r²SCAN run on baddeleyite-type hafnium(IV) oxide, selenium incorporated on the oxygen sublattice (Se(O)), on the O site with 4 Hf neighbours at a mean 2.20 Å, net spin 0 μB at charge +4 and 1 μB at charge +3, in a metastable form at charge +3 (remark: it has rearranged away from the named sites; one charge is never the lowest (negative U); this method missed its lab check) finished: (4+/3+) CTL above the VBM = 1.72 eV, (4+/3+) CTL below the CBM = 2.86 eV
r²SCAN on rescaled PBEsol geometries run on cobalt monoaluminide (#221), unsupported 0.8-nm-thick nanosheet with (110) faces, made, 4 atomic layers, with 8.9 H atoms/nm² adsorbed in an ordered layer on the top face finished: density of states at the Fermi energy per conductor atom = 0.718 states/(eV atom)
transition-state theory on rev-vdW-DF2//r²SCAN+rVV10 run on methylated a-SiO2 (SiOCH model) with 2.8 Si-CH3 and 1.4 OH per nm², CF3C2H4SH adsorbed, 1.45 nm² cell (remark: not checked against measurements; one patch of a glass that a learned potential made; the slab may have a lower form) finished: molecular desorption activation energy from the local Arrhenius slope at 250 °C = 0.54 eV, log10(k_des/s⁻¹) for molecular desorption at 150 °C = 10.9, log10(k_des/s⁻¹) for molecular desorption at 250 °C = 12.1, log10(k_des/s⁻¹) for molecular desorption at 350 °C = 13.0
PBE0-D3(BJ) run on gas-phase reaction Ga(OMe)3 + H2O → Ga(OH)(OMe)2 + MeOH (remark: not checked against measurements; the saddle lies below the separated products; the reactants first form a complex; the barrier from the reactants' complex may be much higher) finished: ΔH‡ (298 K), one step, relative to separated reactants = -41.3 kJ mol⁻¹, entropy of activation at 298 K and 1 bar (elementary step, from separated reactants) = -154 J/(mol K)
RPBE on rescaled r²SCAN geometries run on Mo (Im-3m), free-standing 0.44 nm diameter [100] nanowire, 3 atoms per repeat (remark: not checked against measurements; partly reconstructed from the ideal cut) finished: energy per atom relative to the bulk crystal at 0 K = 2.497 eV atom⁻¹, excess energy per unit nominal surface area at 0 K = 2.74 J/m^2
r²SCAN run on a-InZnO (In:Zn = 1:3), O atom (bonded to 4 Zn; 3.67 Å from the defect) at interstitial H (charge -1; as a hydroxyl; nearest metals In at 2.4 Å, Zn at 2.5 Å, Zn at 2.6 Å, Zn at 2.8 Å and Zn at 2.9 Å) (remark: not checked against measurements; a learned potential made the glass; it may ionize in a larger cell; metals trap two of the electrons, and in HSE06 such forms are almost never as stable as charge +1; includes a lasting rearrangement of the glass; without the cell's charged background, about 0.2 eV higher per unit of positive charge; with the core hole its sign may differ) finished: initial-state O 1s core-level binding energy shift relative to the O average in the defect-free film = 0.51 eV, defect-induced initial-state shift in the O 1s binding energy of the same atom = 0.11 eV
r²SCAN+rVV10//rev-vdW-DF2 run on *Ti(CH3)2 → *Ti(CH2)(CH3) + *H on C54-TiSi2(111) (Si-terminated) (remark: this method puts whole depositions too far uphill) finished: ΔE of reaction with adsorbates at infinite separation = -0.04 eV
transition-state theory on PBEsol with r²SCAN+rVV10's prefactor run on single W adatom on the Ru_0.75Ni_0.25 top layer of Ru(0001) (remark: not checked against measurements; the added element's arrangement is assumed) finished: k_hop per path along the easiest direction (T = 25 °C) = 0.026 s⁻¹, k_hop per path along the easiest direction (T = 100 °C) = 17 s⁻¹, k_hop per path along the easiest direction (T = 250 °C) = 27000 s⁻¹, k_hop per path along the easiest direction (T = 400 °C) = 1.6e+06 s⁻¹
ωB97X-D3(BJ) run on gaseous GaBr3(OMe2), name: tribromo(dimethyl ether)gallium finished: E_ZPE = 2.338 eV
r²SCAN+rVV10 run on Ir_2/β-Si3N4(10-10) with surface NH2 and NH densities of 4.5 and 4.5 nm⁻², respectively, lowest heaped or upright form (remark: may include a change of the surface itself; an atom lies within the surface) finished: r_min(Ir-Ir) within the cluster = 2.25 Å, min. distance to a surface nitrogen atom = 2.11 Å, cluster net charge from Bader analysis = -0.28 e, total Hirshfeld spin moment of the cluster = 2.0 μ_B, adhesion energy relative to the free cluster frozen in its supported geometry (positive = bound) = 2.73 eV
vdW-DF2 run on WCl6 adsorbate on the clean (111) surface of rhodium, coverage 1.01 per nm², reacted: split into WCl5 (on Rh) and Cl (on Rh), 1 W-Cl bond opened (remark: the same calculation in r2SCAN+rVV10 missed its lab check; other products may be lower) finished: reactive chemisorption energy, gas-phase reference (negative = exothermic) = -3.05 eV
scalar-relativistic MP2 run on isolated neutral K–Cr atom pair, lowest electronic state found, spin-unrestricted (remark: unlike r2SCAN's) finished: 2M_S at R = 1.4 Å = 5
optB88-vdW//rev-vdW-DF2 run on the reaction CH3C* → CH3* + C* on Hf/N-terminated HfN(100) (remark: the same calculation in rev-vdW-DF2 missed its lab check; the program warned about an electronic state) finished: forward barrier Ea,fwd, referenced to the adsorbed reactant = 1.33 eV
r²SCAN run on a-InGaO (In:Ga = 3:1), O atom (bonded to 3 In; 2.70 Å from the defect) at an O vacancy holding one H (charge +1; as H on metal; the missing O was bonded to 4 In; nearest metals In at 2.1 Å, In at 2.2 Å, In at 2.3 Å, In at 3.0 Å and Ga at 3.3 Å) (remark: such values missed their lab check; a learned potential made the glass) finished: nuclear quadrupole coupling constant C_Q of ¹⁷O = 5.04 MHz, asymmetry parameter of the nuclear quadrupole interaction = 0.49
rev-vdW-DF2 run on *CF2C(O)CHC(CF3)O → *CF2C(O)CHC(CF2)O + *F over Cu(111) (remark: not checked against measurements) finished: ΔE of reaction with adsorbates at infinite separation = 0.28 eV
ωB97X-D3(BJ) run on gaseous HfCl2Br⁻, singlet, anion of: bromodichlorohafnium finished: distance between the central Hf atom and a coordinating Cl atom = 2.379 Å, distance between the hafnium and bromine atoms = 2.533 Å, Br–Hf–Cl valence angle = 121 °, bond angle ∠(Cl–Hf–Cl) = 118 °
GGA-PBEsol run on Ce-substituted Pca2₁ ZrO2, 12.5% of cation sites, stress-free, one quasi-random Zr28Ce4O64 cell, single domain, axis 1 the long one and 3 along the polarization as counted from fluorite (remark: not checked against measurements) finished: elastic stiffness C44 = 76 GPa, elastic stiffness C55 = 73 GPa, elastic stiffness C66 = 105 GPa
rev-vdW-DF2 run on single O_Si defect 1.5 Å beneath the Si-terminated CoSi2(111) surface (remark: metastable, as the impurity lies over 1 eV lower away from the site) finished: height of O relative to the top atomic plane of the clean surface = -1.46 Å, off-site displacement of O = 0.07 Å, shortest O–Co distance = 2.17 Å, shortest O–Si distance = 2.59 Å, Bader charge on O = -0.90 e, maximum host-atom displacement = 0.15 Å
DD-r²SCAN run on zinc-blende SiGe (#216), germanium monovacancy (V(Ge)), an ordered alloy, net spin 1 μB at charge -1 and 2 μB at charge -2 (remark: the same atoms are lower as another defect; the spin is unsure; such values missed their lab check) finished: lattice relaxation energy in charge state -1, starting from the relaxed structure of charge state -2 = 0.16 eV, Huang-Rhys parameter for charge state -1, from the relaxed geometry of charge state -2 = 12, ħΩ (charge -1, -1/-2 configuration coordinate) = 13 meV, lattice relaxation energy in charge state -2, starting from the relaxed structure of charge state -1 = 0.17 eV, Huang-Rhys parameter for charge state -2, from the relaxed geometry of charge state -1 = 15, ħΩ (charge -2, -1/-2 configuration coordinate) = 11 meV
r²SCAN ΔSCF run on amorphous In-Zn oxide (In:Zn = 1:2), O atom (of a hydroxyl; neighbours Zn at 1.99 Å (which has 4 O), Zn at 2.13 Å (4 O), In at 2.29 Å (6 O); H at 0.989 Å; 0.99 Å from the defect) at interstitial H (charge +1; as a hydroxyl; nearest metals Zn at 2.5 Å, Zn at 2.5 Å, In at 2.7 Å, In at 2.9 Å and Zn at 3.1 Å) (remark: a learned potential made the glass; includes a lasting rearrangement of the glass; without the cell's charged background, about 0.2 eV higher per unit of positive charge) finished: O 1s core-level binding energy shift relative to the O average in the defect-free film = 1.85 eV
B2GP-PLYP-D3(BJ)//ωB97X-D3(BJ) run on gaseous Co(C2H4), name: (ethylene)cobalt (remark: a ground state's spin is unsure) finished: electronic spin-state splitting E_quartet − E_doublet = -0.09 eV
r²SCAN-D4//ωB97X-D3(BJ) run on gas-phase dissociation Sb(OMe) → Sb + OCH3 (remark: not checked against measurements) finished: D_0 = 2.39 eV
HSE run on diamond cubic elemental silicon, sulfur-chlorine pair (S(Si)–Cl(i)), charge 0, spin 1/2, about Cs symmetry, nucleus: Cl with 1 Si at 2.09 Å, part of the defect, 2.76 Å from the atom with the most spin (remark: the isotropic part lacks core polarization; in a test radical the isotropic part was over 25% off the all-electron value) finished: isotropic part of the ³⁵Cl hyperfine interaction = 81.4 MHz, anisotropic HFCC b for ³⁵Cl (A∥ = a_iso + 2b) = -1.86 MHz
LAK on r²SCAN geometries run on amorphous In-Ga-Zn oxide (In:Ga:Zn = 1:3:2), Ga atom (bonded to 5 O; to 4 O without the defect; 2.48 Å from the defect) at interstitial H (charge -1; as a hydroxyl; nearest metals Ga at 2.4 Å, Ga at 2.5 Å, Zn at 2.6 Å, Zn at 2.7 Å and In at 2.8 Å) (remark: such values missed their lab check; a learned potential made the glass; metals trap two of the electrons, and in HSE06 such forms are almost never as stable as charge +1) finished: nuclear quadrupole coupling constant C_Q of ⁷¹Ga = 20.4 MHz